Simulation summary

formula & space group & functional & remark & extinction coefficient at 589 nm \\
\hline
SnSe2 & P63/mmc & PBEsol+D3(BJ) & doubtful & 2.787 \\